rev-vdW-DF2 gives CH$_3$CH(CH$_3$)OH* → CH$_3$CH(CH$_3$)O* + H* on Rh(111) already carrying 3.0 × 10¹⁴ CH$_2$CHCH$_2$/cm² (slab cell with a surface area of 1.01 nm²) (remark: this method missed its lab check on clean surfaces' barriers; any barrier to entering the layer is left out) a transition-state energy referenced to the vapour-phase reactant of 0.03 eV.